formula  symmetry  system  method  remark  E_f [eV]
ordered In0.625Al0.375As  Pm  neutral In-site vacancy (V_In) (site 1 of 5), 32-atom supercell, elemental reference states  PBEsol  doubtful  3.06
Ga3InP2As2  P3m1  neutral Ga-site vacancy (V_Ga) (next to 3 As and 1 P), 32-atom supercell, elemental reference states  r²SCAN  -  3.74
Pd3CaSr2Sb4  P-4m2  neutral Pd-on-Sb antisite defect (Pd_Sb) (site 2 of 3), 30-atom supercell, elemental reference states  SOGGA11  doubtful: it includes the strain energy of another functional's geometry  0.48
Bi2Pd  Fm-3m  neutral Bi vacancy, 24-atom cell, Pd-rich  MS-B86bl  doubtful: it includes the strain energy of another functional's geometry  0.94
Ga5In2Sb7  P1  neutral Sb-site vacancy (V_Sb) (site 3 of 7), 28-atom supercell, elemental reference states  PBEsol  -  2.10
Ba3SiO  Imma  neutral O-site vacancy (V_O), 30-atom supercell, elemental reference states  PBEsol  -  6.18
Cd3Mg3S2Se4  P3m1  neutral Se self-interstitial (Se_i), 36-atom supercell, elemental reference states  SevenNet-l3i5+D3(BJ) (machine-learned potential)  -  1.28
Mn2Cl2BrI  Cm  neutral Cl vacancy (site 1 of 2), 24-atom cell, from the pure elements  r²SCAN  doubtful: it includes the strain energy of another functional's geometry  4.23
ZrY2Mg6  P6/mmm  neutral H interstitial (H_i), 27-atom supercell, elemental reference states  HSE06  doubtful: it includes the strain energy of another functional's geometry  -0.67
MgZn3Si2O8  C2  neutral O vacancy (site 1 of 4), 28-atom cell, from the pure elements  PBEsol  -  5.40
Co2RuMgC  P4/mmm  neutral Mg-site vacancy (V_Mg), 30-atom supercell, elemental reference states  BEEF-vdW  doubtful: it includes the strain energy of another functional's geometry  2.77
CuLaMg  P-62m  neutral Cu-site vacancy (V_Cu) (9-fold site), 27-atom supercell, elemental reference states  N12  doubtful: it includes the strain energy of another functional's geometry  0.68